First-principles data

Crystal, Case, Functional, Remark, Segregation energy from a substitutional site in bulk CuAl2 (negative if bound) [eV]
Ti substituting for Al at the metastable Σ5 (310)[001] symmetric tilt grain boundary in θ-CuAl2, "solute replacing Al at 1.3 Å from the GB plane, coverage of 1 atom per 0.91 nm²", r²SCAN, not checked against measurements, -0.10